{"compound": "B1 PbS", "system": "boron-on-lead substitution, with the pure elements as reservoirs", "method": "rev-vdW-DF2 with HSE06 band edges", "remark": "not checked against measurements", "ΔH_f (E_F = E_VBM + E_g/2) [eV]": 1.55, "ground-state defect charge for E_F − E_V = E_g/2 [e]": 1}
{"compound": "ordered Mg₀.₁₂₅Zn₀.₈₇₅Se", "space_group": "F4̄3m", "system": "lithium-on-zinc substitution, an ordered alloy, on the 4b site with 4 Se neighbours at a mean 2.47 Å, with the pure elements as reservoirs", "method": "r2SCAN with HSE06 band edges", "remark": "not checked against measurements", "ΔH_f (E_F = E_VBM + E_g/2) [eV]": -0.42, "ground-state defect charge for E_F − E_V = E_g/2 [e]": -1}
{"compound": "ordered Ga₀.₅Al₀.₅Sb", "space_group": "P4̄m2", "system": "bismuth-on-gallium substitution, an ordered alloy, with the pure elements as reservoirs", "method": "r2SCAN+rVV10 with HSE06 band edges", "remark": "not checked against measurements", "ΔH_f (E_F = E_VBM + E_g/2) [eV]": 1.70, "ground-state defect charge for E_F − E_V = E_g/2 [e]": 0.00}
{"compound": "tetragonal GeO₂", "system": "ruthenium-on-germanium substitution, with the pure elements as reservoirs", "method": "HSE06 hybrid DFT", "remark": "a hybrid suits this metal reservoir poorly; not checked against measurements", "ΔH_f (E_F = E_VBM + E_g/2) [eV]": 1.97, "ground-state defect charge for E_F − E_V = E_g/2 [e]": 0.00, "E_f(q = +1, E_F = E_VBM) [eV]": 1.07, "E_f(q = 0, E_F = E_VBM) [eV]": 1.97, "E_f(q = -1, E_F = E_VBM) [eV]": 4.88}
{"compound": "rhombohedral BaTiO3", "space_group": "R3m", "system": "Mn on Ti's site, with the pure elements as reservoirs", "method": "HSE06 hybrid DFT", "remark": "a hybrid suits this metal reservoir poorly; not checked against measurements", "ΔH_f (E_F = E_VBM + E_g/2) [eV]": 4.56, "ground-state defect charge for E_F − E_V = E_g/2 [e]": -1, "E_f(q = +2, E_F = E_VBM) [eV]": 3.73, "E_f(q = +1, E_F = E_VBM) [eV]": 4.18, "E_f(q = 0, E_F = E_VBM) [eV]": 4.80, "E_f(q = -1, E_F = E_VBM) [eV]": 6.64}
{"compound": "zinc-blende ZnS", "space_group": "F-43m", "system": "Cr on Zn's site, with the pure elements as reservoirs", "method": "rev-vdW-DF2 with HSE06 band edges", "remark": "not checked against measurements", "ΔH_f (E_F = E_VBM + E_g/2) [eV]": 1.57, "ground-state defect charge for E_F − E_V = E_g/2 [e]": 0.00}
{"compound": "paraguanajuatite (Bi₂Se₃)", "system": "silver interstitial, with the pure elements as reservoirs", "method": "HSE06 hybrid DFT", "remark": "a lower state may be missing; not checked against measurements", "ΔH_f (E_F = E_VBM + E_g/2) [eV]": 0.04, "ground-state defect charge for E_F − E_V = E_g/2 [e]": 1, "E_f(q = +1, E_F = E_VBM) [eV]": -0.37}
{"compound": "MgZnO2", "space_group": "Pmc21", "system": "interstitial Pt, an ordered alloy, with the pure elements as reservoirs", "method": "r2SCAN with HSE06 band edges", "remark": "a lower state may be missing; not checked against measurements", "ΔH_f (E_F = E_VBM + E_g/2) [eV]": 4.39, "ground-state defect charge for E_F − E_V = E_g/2 [e]": 1}